Computed values

## InGaZnO4 quenched into the amorphous state at 3 K ps⁻¹, O atom (bonded to 2 Ga and 2 Zn; 3.62 Å from the defect) at interstitial H (charge +1; as a hydroxyl; nearest metals Zn at 2.4 Å, In at 2.7 Å, Zn at 2.9 Å, Ga at 3.0 Å and Zn at 3.0 Å)
LAK on r²SCAN geometries results
remark: such values missed their lab check; a learned potential made the glass; includes a lasting rearrangement of the glass
nuclear quadrupole coupling constant C_Q of ¹⁷O: 4.56 MHz